Computed values

DFT-r2SCAN gives monoclinic lithium cerium neptunium selenide Li2CeNpSe4 (P2/m, monoclinic) a site-projected magnetic moment of Ce of 1.04 Bohr magnetons and a site-projected magnetic moment of Np of 3.71 Bohr magnetons.
DFT-r2SCAN gives hexagonal Zr-Cu-Zn compound Zr2CuZn3 (P63/mmc, hexagonal) a site-projected magnetic moment of Zr of 0.75 Bohr magnetons and a site-projected magnetic moment of Cu of 0.07 Bohr magnetons.